Mo(CO)6 adsorbed on a full inhibitor layer of butanal (bound by butanal → C4H8O*; 0.9 per nm²) on amorphous Si3N4 with 4.3 NH2 and 4.3 NH per nm² (1.16 nm² cell) was studied in rev-vdW-DF2//r²SCAN+rVV10 (remark: not checked against measurements; one patch of a glass that a learned potential made; the slab has a lower form), where its ΔE$_{ads}$ for the molecularly adsorbed state (negative = stable) equals -0.46 eV.
Bis(dimethylamino)dimethylsilane adsorbed on TiN(111) capped by 1 ML O in the next-layer N positions, with one in three O bearing H (0.93 nm² cell) was studied in RPBE//r²SCAN+rVV10 (remark: not checked against measurements), where its ΔE$_{ads}$ for the molecularly adsorbed state (negative = stable) equals 0.22 eV.
HfCl4 adsorbed on a full inhibitor layer of (dimethylamino)trimethylsilane (bound by SiMe3(NMe2) + H* → SiC3H9* + C2H7N; 2.8 per nm²), less one molecule per cell, on Cu$_{2}$O(100) model of the Cu native oxide, with 5.6 bridging OH sites per nm² (1.43 nm² cell) was studied in rev-vdW-DF2//r²SCAN+rVV10 (remark: not checked against measurements; includes a rearrangement of the surface), where its ΔE$_{ads}$ for the molecularly adsorbed state (negative = stable) equals -1.33 eV.
Within rev-vdW-DF2//r²SCAN+rVV10, aniline adsorbed on model ruthenium native oxide, disordered RuO$_{2}$ on Ru(0001), OH density 3.8 per nm² (1.57 nm² cell) (remark: not checked against measurements; its electronic state is in doubt; one patch of a glass that a learned potential made) is found to have a ΔE$_{ads}$ for the molecularly adsorbed state (negative = stable) of -1.52 eV.
Within r²SCAN+rVV10, bis(ethylcyclopentadienyl)ruthenium adsorbed on a full inhibitor layer of butanethiol (bound by BuSH → C4H9S* + ½ H2; 5.7 per nm²) on Ru (0001), bare (1.57 nm² cell) (remark: not checked against measurements) is found to have a ΔE$_{ads}$ for the molecularly adsorbed state (negative = stable) of -0.57 eV.
Within optB88-vdW//r²SCAN+rVV10, tricarbonyl(trimethylenemethane)ruthenium adsorbed on a full inhibitor layer of acetic acid (bound by AcOH + OH* → C2H3O2* + H2O; 4.1 per nm²) on amorphous TiO$_{2}$ surface with an OH density of 4.1 nm⁻² (1.46 nm² cell) (remark: not checked against measurements; one patch of a glass that a learned potential made) is found to have a ΔE$_{ads}$ for the molecularly adsorbed state (negative = stable) of -0.98 eV.
Bis(ethylcyclopentadienyl)ruthenium adsorbed on a full inhibitor layer of bis(dimethylamino)dimethylsilane (bound by SiMe2(NMe2)2 + H* → SiC4H12N* + C2H7N; 2.3 per nm²), less one molecule per cell, on hydroxylated ($\bar{1}$11) surface of monoclinic ZrO$_{2}$, with 4.5 bridging OH groups per nm² (1.33 nm² cell) was studied in optB88-vdW//r²SCAN+rVV10 (remark: not checked against measurements), where its ΔE$_{ads}$ for the molecularly adsorbed state (negative = stable) equals -1.40 eV.
Within r²SCAN+rVV10, isopropoxodimethylaluminium adsorbed on a full inhibitor layer of aniline (bound by aniline + OH* → C6H6N* + H2O; 4.5 per nm²) on amorphous Al$_{2}$O$_{3}$ surface with an OH density of 7.2 nm⁻² (1.11 nm² cell) (remark: not checked against measurements; one patch of a glass that a learned potential made; the slab has a lower form) is found to have a ΔE$_{ads}$ for the molecularly adsorbed state (negative = stable) of -0.53 eV.
HfCl4 adsorbed on a full inhibitor layer of benzenethiol (bound by PhSH + OH* → C6H5S* + H2O; 4.2 per nm²) on amorphous HfO$_{2}$ surface with an OH density of 6.7 nm⁻² (1.19 nm² cell) was studied in ωB97M-V//r²SCAN+rVV10 (remark: not checked against measurements; includes a rearrangement of the surface; one patch of a glass that a learned potential made), where its ΔE$_{ads}$ for the molecularly adsorbed state (negative = stable) equals -0.82 eV.
Within r²SCAN+rVV10, Mo(CO)6 adsorbed on a-WO$_{3}$ surface (4.1 OH nm⁻²) representing the native oxide of tungsten (1.46 nm² cell) (remark: not checked against measurements; one patch of a glass that a learned potential made) is found to have a ΔE$_{ads}$ for the molecularly adsorbed state (negative = stable) of -0.63 eV.
HfCl4 adsorbed on a full inhibitor layer of acetic acid (bound by AcOH + OH* → C2H3O2* + H2O; 0.7 per nm²) on methylated amorphous SiO$_{2}$ with 2.8 × 10¹⁴ Si-CH$_{3}$/cm² and 1.4 × 10¹⁴ OH/cm² (SiOCH model) (1.45 nm² cell) was studied in rev-vdW-DF2//r²SCAN+rVV10 (remark: not checked against measurements; one patch of a glass that a learned potential made; the slab may have a lower form), where its ΔE$_{ads}$ for the molecularly adsorbed state (negative = stable) equals -0.88 eV.
Within rev-vdW-DF2//r²SCAN+rVV10, H2 adsorbed on clean TiC (100) facet (1.21 nm² cell) (remark: not checked against measurements) is found to have a ΔE$_{ads}$ for the molecularly adsorbed state (negative = stable) of -0.13 eV.
Within r²SCAN+rVV10, tetrakis(dimethylamido)hafnium adsorbed on a full inhibitor layer of (dimethylamino)dimethyl(octyl)silane (bound by SiMe2(nOct)(NMe2) → SiC12H28N* + ½ H2; 1.3 per nm²) on bare Cu(111) (1.48 nm² cell) (remark: not checked against measurements) is found to have a ΔE$_{ads}$ for the molecularly adsorbed state (negative = stable) of -0.75 eV.
Within rev-vdW-DF2//r²SCAN+rVV10, BCl3 adsorbed on Si(100)-(2×1), with one Cl on each dimer atom (1.18 nm² cell) (remark: not checked against measurements) is found to have a ΔE$_{ads}$ for the molecularly adsorbed state (negative = stable) of -0.23 eV.
Within optB88-vdW//r²SCAN+rVV10, MoCl5 adsorbed on a full inhibitor layer of diethyl disulfide (bound by Et2S2 → 2 C2H5S*; 2.7 per nm²) on W (110), bare (1.48 nm² cell) (remark: not checked against measurements; the inhibitors move aside, over an unknown barrier) is found to have a ΔE$_{ads}$ for the molecularly adsorbed state (negative = stable) of -3.58 eV.
Within r²SCAN+rVV10, MoCl5 adsorbed on a full inhibitor layer of acetylacetone (enol) (bound by Hacac → C5H7O2* + ½ H2; 3.3 per nm²) on Mo (110), bare (1.54 nm² cell) (remark: not checked against measurements; the adsorbed precursor is ionized, so this holds only at about one per cell) is found to have a ΔE$_{ads}$ for the molecularly adsorbed state (negative = stable) of -1.92 eV.